Calculated properties

We ran BLYP on VCu2LiS4 [No. 111] (remark: doubtful: the cell and its end members may not have kept one structure) and found that its mixing enthalpy with respect to P-43m Cu3VS4 and P-43m Li3VS4 is -6.149 meV atom⁻¹.